1. Li2K2SeTe (P4mm): r²SCAN static dielectric constant κ 8.2
2. CdSrBaB2O6 (Cm): PBEsol static dielectric constant κ 13.3
3. Cs6OS2 (P-3m1): r²SCAN static dielectric constant κ 20.8
4. Al2BaO4 (Ama2), -1% (001) biaxial strain: PBEsol static dielectric constant κ 10.2
5. BiInRb2I6 (R-3): r²SCAN (remark: doubtful) static dielectric constant κ 20.7
6. CaBa2O3 (C2/c), +1.2% [001]/[010] shear strain: r²SCAN static dielectric constant κ 22.4
7. HfScYMgO6 (R3), -3.6% (0001) biaxial strain: PBEsol static dielectric constant κ 15.3
8. YScS3 (R3c): r²SCAN static dielectric constant κ 18.3
9. AlTaO4 (F-43m), on the lattice of GaTaO4: r²SCAN static dielectric constant κ 3.6
10. KN3 (R-3m): r²SCAN static dielectric constant κ 4.2 [expt.: KN3 (I4/mcm): static permittivity = 6.9]
11. Cs2LiAuF6 (I4/mmm): r2SCAN+D3(BJ) static dielectric constant κ 10.4
12. Ba2SrO3 (Immm), -3% uniaxial strain along [010]: r²SCAN static dielectric constant κ 57.1
13. Cs2Na2HgSb2 (R-3m): BLYP+D3(BJ) (remark: doubtful) static dielectric constant κ 8.9
14. Cs2SeI4 (I4/mmm), -3% biaxial strain in the (001) plane: PBEsol static dielectric constant κ 7.7
15. Sr6As3ICl2 (C2/m): PBEsol static dielectric constant κ 15.8
16. moganite (SiO2) (C2/c), +1% (010) biaxial strain: r2SCAN+D3(BJ)-ATM static dielectric constant κ 4.4 [expt.: unstrained SiO2 (amorphous, vitreous silica): static permittivity = 3.8 (293 K)]
17. Al2Ga3InP6 (Cm): PBEsol static dielectric constant κ 12.2
18. Be2Zn4S2TeSe3 (C2): PBEsol static dielectric constant κ 9.8
19. Al2Se3 (I4_1md): r²SCAN static dielectric constant κ 6.8
20. Fr2AsOClF4 (I4mm): r²SCAN static dielectric constant κ 7.9
21. Al4GaInP2As4 (Cm), +2% (100) biaxial strain: PBEsol (remark: doubtful) static dielectric constant κ 12.8
22. SrAl2O4 (Pnma), at 10 GPa: r²SCAN static dielectric constant κ 10.6
23. akimotoite (MgSiO3) (R-3), uniaxial strain ε = -0.75% along [1-100]: PBEsol static dielectric constant κ 9.6 [expt.: unstrained MgSiO3 (phase not stated): static permittivity = 6 (ceramic, at 1 MHz)]
24. Ga3Ir3TiHf2Mg3 (Imm2): PBEsol (remark: doubtful) static dielectric constant κ 35.7
25. AlGaB2N4 (Amm2): PBEsol static dielectric constant κ 10.4
26. Sc2In2AlN5 (R-3m): PBEsol static dielectric constant κ 36.1
27. KCsTe (F-43m): PBEsol static dielectric constant κ 6.6
28. Al2Ag2SSe3 (C2), uniaxial strain ε = +3.6% along [100]: r²SCAN static dielectric constant κ 8.4
29. Ag3FrS2 (C2/m): r²SCAN static dielectric constant κ 6.4
30. TiZnLa2O6 (R-3): PBEsol static dielectric constant κ 116.9 [expt.: La(Zn0.5Ti0.5)O3 (alloy, P21/c): static permittivity = 34 (ceramic, at microwave frequency)]
31. Al4SrO7 (C2/c), +2% strain along [010], no Poisson relaxation: r²SCAN static dielectric constant κ 7.4
32. K2AlF5 (P4/mmm): r2SCAN+D3(BJ)-ATM static dielectric constant κ 5.0